La4Au3Li (P4/mmm) by PBEsol => mass density 9.054 g/cm^3, mean nearest-neighbour (NN) spacing 3.186 angstrom, a-axis lattice constant 3.779 angstrom, lattice parameter c 14.82 angstrom, ⟨dNN⟩ (La site, 14-fold coordination) 3.468 angstrom